First-principles data

r2SCAN gives ilmenite-type magnesium titanate a modulus of elasticity in shear of 95 GPa and a Young's modulus (Y) of 242 GPa.

r²SCAN+rVV10 gives Cd3ZnSe4 in P-43m, #215 a formation enthalpy of -0.74 eV per atom.